Relaxed structures from a DFT study of O on C's site at the C core of the 30° Shockley partial in SiC (F-43m)

They can include metastable forms and reference structures, such as a clean host or a free molecule. Learned potentials proposed many of the starting structures, and made any amorphous part.

The defect in the dipole's cell (C287OSi288, charge +2), relaxed in r2SCAN:
576
Lattice="16.4965 -15.1155 0.7512 15.6266 15.1155 -0.6638 0 0 12.3218" pbc="T T T"
C 9.608 7.227 -0.273
Si 20.337 5.352 -0.163
C 20.322 7.232 -0.169
Si 11.405 7.851 -0.19
Si 22.09 7.867 -0.225
C 11.424 9.748 -0.17
C 16.85 2.197 -0.053
Si 13.264 2.822 -0.092
Si 18.613 2.833 -0.076
C 13.217 4.707 -0.143
C 18.571 4.716 -0.121
Si 15 5.336 -0.121
C 14.986 7.224 -0.132
Si 16.767 7.851 -0.127
C 16.776 9.74 -0.103
Si 13.221 10.369 -0.109
Si 18.554 10.364 -0.122
C 18.592 12.255 -0.068
Si 11.604 0.305 0.035
Si 16.933 0.312 0.033
C 13.27 12.263 -0.039
Si 15.072 12.897 -0.018
C 9.833 -0.352 0.102
Si 9.962 -2.233 0.221
Si 20.636 -2.193 0.184
C 22.521 -5.335 0.319
C 24.323 -2.76 0.338
Si 8.226 -4.761 0.376
Si 24.315 -4.689 0.388
C 8.209 -2.871 0.382
C 6.456 -5.375 0.458
Si 4.737 -2.24 0.543
Si 26.153 -2.19 0.64
C 4.868 -0.342 0.688
Si 3.111 0.312 0.749
C 31.689 -0.322 0.846
C 26.314 -0.291 0.925
Si 29.936 0.32 0.892
C 3.258 2.202 0.915
Si 5.069 2.817 0.972
Si 26.542 2.906 1.129
C 5.105 4.704 1.062
C 26.547 4.77 1.166
Si 6.907 5.316 1.188
Si 8.709 7.868 1.241
C 8.73 2.104 1.326
C 24.766 2.338 1.265
C 10.509 4.685 1.329
Si 22.992 5.392 1.289
C 22.982 7.26 1.298
Si 24.757 0.527 1.449
Si 10.553 2.793 1.386
Si 21.263 2.853 1.406
C 15.9 4.71 1.428
C 21.234 4.733 1.369
Si 12.308 5.326 1.381
Si 17.674 5.341 1.419
C 12.299 7.219 1.364
C 17.658 7.226 1.409
Si 14.09 7.848 1.405
Si 19.432 7.853 1.382
C 14.106 9.74 1.431
C 19.433 9.74 1.405
Si 15.894 10.368 1.448
C 23.133 -0.299 1.543
C 14.171 2.193 1.47
C 19.514 2.206 1.47
Si 15.946 2.825 1.474
C 15.94 12.26 1.508
Si 17.728 12.893 1.499
C 12.492 -0.327 1.598
C 17.846 -0.318 1.586
Si 8.961 0.27 1.621
Si 14.264 0.309 1.571
Si 19.599 0.322 1.56
C 14.407 -12.901 1.69
Si 16.192 -12.27 1.671
C 16.234 -10.382 1.731
Si 18.02 -9.754 1.743
C 14.446 -5.346 1.749
Si 16.221 -4.719 1.737
C 16.173 -2.833 1.685
Si 12.602 -2.211 1.695
Si 17.943 -2.204 1.684
Si 12.696 -9.732 1.776
C 12.691 -7.854 1.794
C 18.034 -7.864 1.765
Si 14.468 -7.229 1.763
Si 19.821 -7.24 1.801
C 19.814 -5.347 1.782
Si 10.886 -4.731 1.808
Si 21.6 -4.715 1.831
C 10.84 -2.847 1.766
C 21.566 -2.819 1.768
Si 23.346 -2.175 1.802
C 23.417 -7.89 1.919
Si 9.131 -7.236 1.89
C 9.114 -5.356 1.901
Si 7.342 -2.321 1.944
O 7.34 -0.509 1.941
C 25.22 -5.333 1.965
Si 5.577 -4.764 2.02
Si 27.026 -4.732 2.109
C 5.593 -2.866 2.062
C 27.063 -2.832 2.181
Si 5.742 0.282 2.247
Si 28.885 -2.219 2.258
C 2.217 -0.326 2.273
Si 0.456 0.315 2.321
C 29.022 -0.321 2.408
Si 27.301 0.341 2.487
C 5.993 2.133 2.522
C 27.384 2.231 2.641
Si 25.662 5.391 2.727
Si 7.808 2.751 2.802
Si 23.878 2.947 2.826
C 7.809 4.659 2.768
C 23.88 4.794 2.815
Si 9.604 5.317 2.844
C 9.606 7.224 2.808
C 22.158 2.23 2.948
C 13.215 4.704 2.938
Si 20.337 5.352 2.917
C 14.985 7.222 2.948
C 20.322 7.232 2.911
Si 11.402 7.851 2.891
Si 22.091 7.865 2.856
C 11.419 9.751 2.91
C 11.474 2.177 2.965
C 16.852 2.197 3.025
Si 13.262 2.818 2.99
Si 18.613 2.833 3.003
C 18.572 4.716 2.958
Si 14.999 5.334 2.96
Si 16.766 7.85 2.954
C 16.775 9.739 2.978
Si 13.217 10.369 2.972
Si 18.553 10.364 2.964
C 13.26 12.264 3.042
C 18.592 12.255 3.017
C 15.181 -0.321 3.118
C 20.494 -0.31 3.127
Si 11.587 0.298 3.128
Si 16.939 0.312 3.107
Si 22.217 0.349 3.061
Si 15.06 12.896 3.062
C 17.068 -12.906 3.2
Si 13.54 -12.259 3.249
Si 18.862 -12.276 3.214
C 13.506 -2.839 3.235
C 18.857 -2.832 3.249
Si 15.269 -2.206 3.21
C 9.788 -0.354 3.205
C 13.569 -10.373 3.301
C 18.909 -10.387 3.283
Si 20.703 -9.766 3.34
Si 15.35 -9.746 3.279
C 15.356 -7.86 3.3
Si 11.803 -7.233 3.345
Si 17.137 -7.234 3.301
C 11.783 -5.355 3.333
C 17.121 -5.346 3.286
Si 13.552 -4.723 3.288
Si 18.902 -4.721 3.304
Si 9.955 -2.233 3.315
Si 20.63 -2.198 3.269
C 10.029 -7.86 3.403
C 20.722 -7.87 3.356
Si 22.516 -7.244 3.431
C 22.521 -5.334 3.4
C 24.326 -2.759 3.418
C 6.456 -5.374 3.541
Si 8.223 -4.753 3.466
Si 24.316 -4.691 3.47
C 8.192 -2.841 3.48
Si 4.744 -2.246 3.655
Si 26.167 -2.201 3.718
C 4.907 -0.352 3.768
Si 3.12 0.308 3.832
C 31.66 -0.322 3.924
C 26.374 -0.31 4.002
Si 29.91 0.322 3.978
C 3.257 2.198 3.996
Si 24.751 0.527 4.101
Si 5.066 2.81 4.068
C 5.104 4.704 4.134
Si 26.545 2.908 4.214
C 26.548 4.77 4.246
C 24.777 2.333 4.341
Si 6.904 5.318 4.27
Si 8.708 7.869 4.322
C 8.748 2.123 4.415
C 10.516 4.69 4.411
C 21.232 4.731 4.449
Si 22.989 5.39 4.375
C 12.3 7.221 4.444
C 22.983 7.254 4.376
C 14.18 2.194 4.548
C 19.509 2.205 4.549
Si 10.553 2.796 4.473
Si 21.257 2.853 4.493
C 15.902 4.71 4.507
Si 12.31 5.329 4.462
Si 17.675 5.339 4.499
C 17.655 7.222 4.49
Si 14.09 7.848 4.485
Si 19.428 7.847 4.464
C 14.104 9.74 4.509
C 19.426 9.727 4.487
Si 15.89 10.367 4.528
C 23.189 -0.278 4.624
Si 14.284 0.309 4.639
Si 19.584 0.321 4.647
Si 15.951 2.825 4.553
C 15.93 12.258 4.585
Si 17.713 12.894 4.578
C 12.532 -0.331 4.657
C 17.836 -0.319 4.666
C 14.397 -12.9 4.771
Si 16.185 -12.268 4.752
C 16.23 -10.38 4.811
Si 18.017 -9.751 4.824
C 18.032 -7.862 4.845
Si 14.466 -7.23 4.845
C 14.445 -5.347 4.831
Si 16.22 -4.72 4.818
C 10.861 -2.863 4.831
C 16.17 -2.834 4.766
C 21.572 -2.812 4.849
Si 12.615 -2.216 4.768
Si 17.939 -2.204 4.766
Si 8.924 0.258 4.82
Si 12.696 -9.732 4.858
C 12.691 -7.854 4.876
Si 19.82 -7.238 4.882
C 19.814 -5.344 4.862
Si 10.893 -4.744 4.88
Si 21.602 -4.71 4.912
Si 23.359 -2.161 4.887
C 23.415 -7.889 4.998
Si 9.137 -7.256 4.959
C 9.131 -5.393 4.958
C 25.218 -5.333 5.046
Si 5.569 -4.774 5.109
Si 7.333 -2.304 5.119
Si 27.022 -4.729 5.193
C 5.574 -2.904 5.161
C 27.056 -2.827 5.271
Si 28.875 -2.212 5.344
C 2.188 -0.325 5.336
Si 0.441 0.317 5.387
Si 5.713 0.293 5.403
C 28.992 -0.313 5.501
Si 27.247 0.351 5.599
C 5.955 2.176 5.614
C 7.337 -0.494 5.682
C 27.374 2.237 5.727
C 7.807 4.671 5.847
Si 25.657 5.386 5.812
Si 7.798 2.761 5.874
Si 23.881 2.914 5.907
C 23.879 4.777 5.891
Si 9.605 5.323 5.922
C 9.607 7.229 5.888
Si 22.09 7.856 5.935
C 11.501 2.184 6.04
C 22.154 2.226 6.023
C 13.223 4.711 6.018
C 18.571 4.714 6.04
Si 15.003 5.338 6.04
Si 20.337 5.347 5.999
C 14.986 7.224 6.029
C 20.321 7.225 5.991
Si 16.765 7.849 6.034
Si 11.404 7.854 5.97
C 11.421 9.751 5.989
Si 18.545 10.36 6.042
Si 22.238 0.347 6.13
C 16.853 2.197 6.107
Si 13.275 2.826 6.068
Si 18.613 2.831 6.086
C 16.77 9.736 6.058
Si 13.218 10.37 6.051
C 18.566 12.246 6.095
C 13.263 12.264 6.119
Si 15.061 12.897 6.142
C 15.18 -0.32 6.204
C 20.496 -0.306 6.192
Si 11.673 0.3 6.191
Si 16.937 0.311 6.191
C 17.06 -12.904 6.277
Si 13.531 -12.26 6.333
Si 18.856 -12.272 6.294
C 13.505 -2.838 6.319
C 18.855 -2.831 6.329
Si 15.269 -2.205 6.293
Si 20.628 -2.192 6.346
C 9.979 -0.367 6.253
C 13.566 -10.373 6.383
C 18.906 -10.384 6.36
Si 20.702 -9.768 6.419
Si 15.348 -9.746 6.361
C 15.354 -7.86 6.381
C 20.722 -7.871 6.435
Si 11.8 -7.234 6.428
Si 17.136 -7.234 6.382
C 11.781 -5.355 6.418
C 17.12 -5.346 6.367
Si 13.551 -4.722 6.371
Si 18.901 -4.72 6.385
Si 9.993 -2.257 6.382
C 10.026 -7.861 6.488
Si 22.515 -7.243 6.512
C 22.519 -5.335 6.48
Si 8.255 -4.825 6.527
C 8.278 -3.003 6.519
C 24.32 -2.762 6.499
C 6.464 -5.395 6.617
Si 24.314 -4.688 6.551
Si 4.701 -2.235 6.721
Si 26.148 -2.176 6.809
C 4.731 -0.34 6.84
Si 3.043 0.32 6.916
C 31.67 -0.321 7.002
C 26.298 -0.282 7.101
Si 29.92 0.322 7.052
C 3.236 2.21 7.079
Si 5.056 2.821 7.144
C 5.098 4.713 7.222
Si 26.523 2.902 7.3
C 26.544 4.77 7.332
Si 6.903 5.323 7.349
C 7.373 -0.508 7.431
C 24.751 2.349 7.42
Si 8.708 7.873 7.402
C 8.789 2.145 7.469
Si 10.571 2.813 7.54
C 10.526 4.703 7.487
C 21.234 4.728 7.53
Si 12.315 5.337 7.54
Si 22.991 5.388 7.452
C 12.304 7.227 7.524
C 22.984 7.252 7.457
Si 19.43 7.849 7.542
C 14.184 2.197 7.631
C 19.513 2.204 7.632
Si 15.953 2.827 7.635
Si 21.264 2.848 7.572
C 15.904 4.712 7.588
Si 17.676 5.34 7.58
C 17.657 7.223 7.57
Si 14.092 7.852 7.565
C 14.104 9.743 7.591
C 19.43 9.73 7.562
Si 15.89 10.368 7.608
C 17.841 -0.318 7.749
C 23.088 -0.31 7.666
Si 9.012 0.269 7.704
Si 14.291 0.311 7.735
Si 19.593 0.32 7.722
Si 24.726 0.531 7.75
C 15.929 12.26 7.669
Si 17.712 12.894 7.659
Si 16.184 -12.268 7.832
C 16.171 -2.833 7.849
Si 17.94 -2.204 7.847
C 12.544 -0.326 7.76
C 14.398 -12.9 7.85
C 16.23 -10.38 7.892
Si 18.016 -9.752 7.905
Si 12.692 -9.733 7.941
C 18.031 -7.863 7.926
Si 14.465 -7.229 7.927
C 14.445 -5.346 7.913
C 19.811 -5.348 7.943
Si 16.219 -4.719 7.899
C 10.866 -2.86 7.926
C 21.556 -2.824 7.928
Si 12.618 -2.211 7.857
C 12.689 -7.854 7.959
Si 19.819 -7.239 7.962
Si 10.893 -4.741 7.97
Si 21.596 -4.715 7.992
Si 7.365 -2.316 7.997
Si 23.332 -2.164 7.953
C 23.415 -7.884 8.079
Si 9.139 -7.257 8.053
C 9.134 -5.398 8.059
C 25.22 -5.33 8.126
Si 5.575 -4.768 8.172
C 5.591 -2.895 8.203
Si 27.026 -4.727 8.27
C 27.065 -2.83 8.343
Si 5.799 0.268 8.292
Si 28.885 -2.216 8.421
C 2.176 -0.326 8.44
Si 0.434 0.318 8.486
C 29.031 -0.32 8.573
Si 27.301 0.329 8.658
C 5.994 2.15 8.67
C 27.379 2.228 8.805
Si 7.821 2.757 8.928
C 7.814 4.67 8.921
Si 25.66 5.394 8.897
Si 23.888 2.953 8.992
C 23.877 4.803 8.981
Si 9.609 5.326 8.998
C 9.609 7.231 8.967
Si 22.092 7.864 9.013
C 11.492 2.189 9.119
C 22.164 2.226 9.11
Si 13.271 2.825 9.148
C 13.222 4.711 9.098
C 18.573 4.715 9.12
Si 15.003 5.338 9.12
Si 20.339 5.35 9.078
C 14.987 7.226 9.109
C 20.323 7.229 9.071
Si 11.405 7.856 9.05
Si 16.768 7.851 9.114
C 16.776 9.74 9.137
C 11.422 9.753 9.071
Si 13.218 10.372 9.134
Si 18.554 10.364 9.117
Si 22.221 0.335 9.215
C 16.854 2.198 9.189
Si 18.615 2.832 9.166
C 13.262 12.266 9.205
C 18.594 12.255 9.167
Si 15.062 12.898 9.226
C 9.86 -0.345 9.306
C 15.184 -0.319 9.294
C 20.488 -0.31 9.289
Si 11.616 0.306 9.263
Si 16.941 0.312 9.277
C 17.058 -12.903 9.361
Si 13.532 -12.261 9.412
Si 18.854 -12.271 9.375
C 18.905 -10.382 9.445
Si 15.348 -9.747 9.442
C 17.12 -5.346 9.449
C 13.506 -2.836 9.406
C 18.854 -2.833 9.412
Si 9.959 -2.227 9.449
Si 15.27 -2.204 9.378
Si 20.627 -2.197 9.43
C 13.568 -10.374 9.464
Si 20.701 -9.763 9.501
C 15.355 -7.86 9.463
C 20.722 -7.866 9.517
Si 11.802 -7.23 9.513
Si 17.136 -7.234 9.463
C 11.782 -5.352 9.504
Si 13.552 -4.72 9.455
Si 18.901 -4.721 9.466
C 10.028 -7.855 9.578
Si 22.516 -7.24 9.592
C 22.522 -5.33 9.56
Si 8.229 -4.761 9.593
Si 24.317 -4.681 9.629
C 8.212 -2.878 9.57
C 24.331 -2.749 9.575
C 6.459 -5.38 9.693
Si 4.751 -2.243 9.778
Si 26.179 -2.188 9.885
C 4.902 -0.349 9.871
Si 3.129 0.309 9.966
C 31.666 -0.322 10.097
Si 29.917 0.32 10.145
Si 24.777 0.529 10.128
C 3.26 2.2 10.148
C 26.421 -0.316 10.198
Si 5.074 2.809 10.205
C 5.106 4.705 10.294
Si 26.542 2.909 10.38
C 26.552 4.775 10.413
Si 6.907 5.317 10.424
C 24.785 2.344 10.508
Si 22.991 5.396 10.538
C 22.981 7.263 10.542
Si 8.709 7.871 10.481
C 8.773 2.157 10.551
Si 10.562 2.815 10.619
C 10.523 4.703 10.567
C 21.234 4.733 10.612
Si 12.314 5.336 10.62
C 12.304 7.227 10.604
Si 19.429 7.849 10.622
Si 14.093 7.852 10.645
C 19.428 9.729 10.643
C 14.176 2.195 10.712
C 19.513 2.206 10.714
Si 15.948 2.825 10.716
Si 21.265 2.852 10.65
C 15.901 4.71 10.669
Si 17.675 5.339 10.66
C 17.656 7.223 10.65
C 14.109 9.743 10.671
Si 15.896 10.37 10.687
C 15.943 12.262 10.747
Si 17.732 12.894 10.732
C 12.503 -0.324 10.833
C 17.841 -0.318 10.836
C 23.204 -0.271 10.778
Si 8.956 0.296 10.802
Si 14.27 0.311 10.811
Si 19.593 0.322 10.81
C 14.399 -12.901 10.933
Si 16.185 -12.269 10.914
C 16.172 -2.833 10.932
Si 12.603 -2.209 10.934
Si 17.941 -2.204 10.93
C 16.231 -10.38 10.974
Si 18.018 -9.751 10.986
Si 12.697 -9.729 11.021
C 12.692 -7.851 11.041
C 18.033 -7.862 11.008
Si 14.468 -7.228 11.008
Si 19.822 -7.237 11.044
C 14.446 -5.345 10.995
C 19.816 -5.343 11.024
Si 10.885 -4.728 11.046
Si 16.221 -4.719 10.981
C 10.842 -2.845 10.998
C 21.575 -2.81 11.008
Si 23.363 -2.146 11.038
Si 9.13 -7.233 11.129
C 9.113 -5.353 11.133
Si 21.604 -4.708 11.072
Si 7.337 -2.306 11.147
C 7.357 -0.484 11.133
C 23.417 -7.888 11.159
C 25.219 -5.33 11.206
Si 5.569 -4.771 11.255
C 5.581 -2.902 11.296
Si 27.026 -4.731 11.355
C 27.064 -2.835 11.435
Si 28.883 -2.212 11.508
C 2.231 -0.325 11.502
Si 5.767 0.302 11.486
Si 0.466 0.316 11.554
C 29.015 -0.316 11.674
Si 27.273 0.343 11.742
C 5.971 2.174 11.762
C 27.385 2.233 11.888
Si 7.799 2.755 12.01
C 7.811 4.665 12.007
Si 25.659 5.396 11.971
Si 23.894 2.916 12.053
C 23.884 4.781 12.057
Si 9.605 5.321 12.079
C 11.478 2.183 12.202
C 22.165 2.232 12.188
Si 22.262 0.357 12.276
C 17.071 -12.906 12.438
Si 18.867 -12.277 12.45
C 15.169 -0.32 12.37
C 20.518 -0.305 12.362
Si 13.537 -12.261 12.494
C 13.57 -10.374 12.545
C 18.911 -10.388 12.523
Si 15.351 -9.747 12.523
C 15.357 -7.86 12.543
Si 17.138 -7.233 12.543
C 17.124 -5.346 12.528
Si 13.548 -4.719 12.533
Si 18.905 -4.719 12.546
C 13.497 -2.834 12.483
C 18.861 -2.829 12.491
Si 15.264 -2.205 12.456
Si 20.706 -9.771 12.578
C 20.724 -7.873 12.597
Si 11.8 -7.227 12.59
C 11.775 -5.346 12.58
C 10.022 -7.845 12.653
Si 22.517 -7.245 12.672
